Calculated properties

We ran PET-OMat-S (machine-learned potential) on trigonal GaK2O2F (P-3m1, No. 164) (remark: without LO-TO splitting) and found that its ω_max(Γ) is 496 cm^-1.
We ran MS0 on trigonal WTi3N4 (tungsten titanium nitride) (P3m1, No. 156) and found that its DOS near EF (about ±0.2 eV) is 0.663 states/eV per atom.
We ran r2SCAN meta-GGA on tetragonal ordered Ba0.5Ca0.5Au (P4/mmm, No. 123) and found that its ρ(300 K) is 23 μΩ-cm.
When orthorhombic intermetallic Zr2Fe2Al (Immm, No. 71) (-3% uniaxial strain along [100]) is calculated with SevenNet-l3i5 (machine-learned potential), the volume is 16 Å3/atom.
We ran TPSS on rhombohedral YCaTeSe (R3m, No. 160) (remark: doubtful: it includes the strain energy of another functional's geometry) and found that its formation energy per atom is -1.8 eV atom⁻¹.
When ZnPbP2 (P-4m2) is calculated with PET-MAD-S 1.6 (machine-learned potential) (remark: without LO-TO splitting), the ω_max(Γ) is 302 cm^-1.
When tetragonal Mg4Hg3O7 (magnesium mercury oxide) (I4/mmm, No. 139) is calculated with OFR2, the DOS near EF (about ±0.4 eV) is 0.083 states/eV per atom.
We ran DFT-LDA on monoclinic ordered SrGe2Te2.5S0.5 (C2/m, No. 12) and found that its hole effective mass mh* harmonically averaged over directions is 0.138 m_e.